When cubic K2AgSbCl6 (at 4 GPa) is calculated with DFT-PBEsol, the unit-cell edge length a is 10.13 Å, the ρ_calc is 3.327 g/cm3, the ⟨dNN⟩ is 2.727 Å, the smallest first-neighbour distance of potassium is 3.581 Å, the longest K bond length in the first coordination shell is 3.581 Å and the volume strain εV is -9.331 %. We ran DFT (LDA) on BiFe2AlO6 [R3] and found that its calculated energy band gap is 0.4 eV.